Simulation summary

C4H5IN2O (space group P-1), -1.5% biaxial strain in the (010) plane; N12 (remark: doubtful); electron band mass: 1.60 mₑ
ordered In0.6Ga0.4P (space group I-4m2); DFT-LDA; electron band mass: 0.06 mₑ
Pb2ZrO2Se2 (space group I4/mmm); DFT-LDA; electron band mass: 0.24 mₑ
LiH4PCO3 (space group P21/c), +2.4% axial strain in the [010] direction; r2SCAN+D3(BJ)-ATM; electron band mass: 0.61 mₑ